PBEsol gives the band of the O-H stretch of hydrogen-bonded OH bonded to Si (the higher in wavenumber of 2 such; one mode per cell) at the reacting site after the step O-H* + SiMe3(NEt2) → O-SiMe2(NEt2)* + CH4 on Q³ α-cristobalite SiO₂(101) surface (4.9 SiOH nm⁻²) (1.6 nm² cell) (remark: not checked against measurements; the product may have lower forms) an IR band intensity per simulation cell (electric field along the surface normal) of 1.3 km/mol.
HSE06 on r2SCAN+rVV10 geometries gives anatase TiO2 with 3 B for Ti and 1 interstitial B in 16 formula units (lowest arrangement found, stress-free) (remark: the same calculation in r2SCAN+rVV10 missed its lab check; the rutile cell can't hold a distortion that may lower it; these methods wrongly put other TiO2 phases below rutile) an energy difference ΔE relative to the rutile structure of -16.7 meV per formula unit.
HSE06 predicts that Si on Hf's site next to Ta on Hf's site in HfO2 (space group Pca21) (charge -2, spin 1/2, about C1 symmetry, nucleus: Hf with 7 O at 2.05 to 2.30 Å, 3.47 Å from the atom with the most spin) (remark: hardly checked against measurements for such a metal; the electron may be partly the host's own; the isotropic part lacks core polarization) has a ¹⁷⁷Hf isotropic hyperfine parameter a_iso of 11.6 MHz and a ¹⁷⁷Hf anisotropic hyperfine parameter b (A∥ = a + 2b) of -0.27 MHz.
RPBE//rev-vdW-DF2 predicts that CH3CH(CH3)OH adsorbed on Ru(0001) precovered with 1.3 cod per nm² (1.59 nm² cell, cod: 1,5-cyclooctadiene) (remark: the same calculation in rev-vdW-DF2 missed its lab check on clean surfaces; the clean surface's cell may differ in width) has a weakening of adsorption relative to the clean surface (positive if weaker) of 0.21 eV.
HSE06 on r2SCAN geometries predicts that an O atom (neighbours Ga at 1.83 Å (which has 4 O), Ga at 1.88 Å (4 O), Zn at 2.06 Å (4 O); 2.06 Å from the defect) at an O vacancy (charge +2; the missing O was bonded to 3 Ga; nearest metals Ga at 2.1 Å, Ga at 2.1 Å, Ga at 2.6 Å, Ga at 2.8 Å and Zn at 2.9 Å) in amorphous Ga-Zn oxide (Ga:Zn = 2:1) (remark: such values missed their lab check; a learned potential made the glass) has a ¹⁷O QCC (C_Q) of 6.45 MHz and an asymmetry parameter of the nuclear quadrupole interaction of 0.53.
r2SCAN with half a core hole predicts that an O atom (neighbours Ga at 1.82 Å (which has 5 O), Ga at 1.82 Å (4 O), Ga at 1.93 Å (5 O)) in Ga₂O₃ in the amorphous phase (defect-free, quenched sample 7, 1 eV broadening, energy scale calibrated to ZnO's measured peak) (remark: such values missed their lab check; a learned potential made the glass) has an O K-edge absorption onset at a cross section of 0.25 Mb of 533.36 eV, a center of mass of the O K-edge XAS spectrum between 528 and 548 eV of 539.74 eV, an energy of the 1st of 3 peaks in the oxygen K-edge X-ray absorption spectrum of 535.4 eV, an energy of the 2nd of 3 maxima in the oxygen K-edge X-ray absorption spectrum of 538.4 eV and a photon energy at the 3rd of 3 O K-edge absorption maxima of 540.8 eV.
rev-vdW-DF2 predicts that the surface reaction SiHCl₃* → SiHCl₂* + Cl* on silicon-terminated CoSi₂(111) precovered with 6.3 CH₂CHCH₂/nm² (1.12 nm² cell) (remark: the surface itself rearranges; the search may have missed a lower arrangement of the layer; the barrier may be too low, as DFT didn't follow the whole path) has a r(Cl···Si) of the scissile bond in the transition structure of 2.83 Å, a modulus of the imaginary harmonic frequency of the transition structure on a rigid slab of 119 cm⁻¹, a transition-state net Bader charge of the adsorbate of -0.52 e and a ZPE difference between transition state and initial state of -0.05 eV.
HISS gives C on Si's site next to C on Si's site in diamond cubic Si (space group Fd-3m) (net spin 1 μB at charge -1 and 0 μB at charge -2) (remark: the pair isn't bound at some charges; this method missed its lab check) a charge-state transition level (-1/-2) referenced to the VBM of 1.22 eV and a charge-state transition level (-1/-2) under the CBM of 0.20 eV.
RPBE//rev-vdW-DF2 gives Al(CH₃)₂Cl* → Al(CH₃)₂* + Cl* on Al/Ni-terminated NiAl(110) with 7.5 Cl per nm² already adsorbed (0.94 nm² cell) (remark: the layer rearranges into a higher form than its reference, and a lower one may exist; an adsorbed state may be short-lived; no saddle was found on the path; the reactant is unbound in this method, so this means little) a ΔE_max of the proposed path vs. adsorbed reactant of 1.05 eV.
HSE06 (relaxed in HSE06) predicts that an O₂_i molecule in a-In-Ga-Zn-O at an In:Ga:Zn atomic ratio of 2:1:1 (at a site beside a void where it rests at charge 0 as a triplet O2 molecule, with O bonded to In at 2.56 Å, and O bonded to no metal) (remark: a learned potential made the glass; not checked against measurements, and a related check on crystals missed; one site in one model) has an effective correlation energy U of 0.23 eV.
PBEsol gives a single Bi atom adsorbed on Rh(110) an energy change on swapping places with a surface atom of 1.027 eV.
rev-vdW-DF2//r2SCAN+rVV10 gives GaN(10-10) with one NH₂ on each top Ga and one H on each top N, after 4.1 NH₂ per nm² are replaced by Cl (0.99 nm² cell) a vacuum potential energy step change from the unmodified surface, relative to the deep-slab potential of 0.77 eV.
rev-vdW-DF2 predicts that IrF6 adsorbed on Ir(211) precovered with 7.3 O per nm² (1.09 nm² cell) (remark: this method missed its lab check on clean surfaces; the layer rearranges into a higher form than its reference, and a lower one may exist) has an Ead (negative = bound) of -1.58 eV.
ωB97X-D3(BJ) gives the transition state of the gas-phase ligand exchange MoO2I2 + BCl3 → MoO2ClI + BCl2I (singlet path, step 2 of 2) an imaginary frequency magnitude of 161 cm⁻¹ and a Hirshfeld charge of the first reactant fragment of 0.13 e.
r2SCAN ΔSCF on r2SCAN+rVV10 geometries gives an O atom (bonded to C and Ge, and to Cu of the surface; O-C 1.42 Å, O-Ge 2.03 Å, O-surface Cu 1.99 Å; one of 2 alike) of intact adsorbed Ge(OMe)4 on clean (111) surface of copper (coverage 1.14 per nm²) (remark: not checked against measurements; at best metastable, as a reacted form is lower) a core-level O 1s binding-energy shift (relative to O bonded to C and Ge in gaseous Ge(OMe)4, after adding the adsorbate-free surface's work function) of -2.63 eV, an initial-state part of the O 1s shift (relative to O bonded to C and Ge in gaseous Ge(OMe)4, after adding the adsorbate-free surface's work function) of 0.31 eV and a final-state (screening) part of the O 1s shift (relative to O bonded to C and Ge in gaseous Ge(OMe)4, after adding the adsorbate-free surface's work function) of -2.94 eV.
r2SCAN predicts that cleavage through a sheet of interstitial H in the (01-12) plane of Al2O3 (space group R-3c) (corundum-type structure, 2.05 H per nm² or 1 per 2 primitive cells of the plane, neutral cell, cut between atomic planes 1.35 Å apart, with O outermost on both sides) has a rigid decohesion energy at an opening of 2.2 Å of 4.394 J/m^2 and an energy per unit area to pull the two halves far apart without relaxation of 4.619 J/m^2.